{"compound": "C at the Σ9 (114)[1-10] symmetric tilt grain boundary in bcc W", "system": "one solute atom per 0.85 nm²", "method": "r2SCAN", "remark": "this method missed its lab check", "segregation energy from an interstitial site in bulk W (negative if bound) (most stable site) [eV]": -3.21}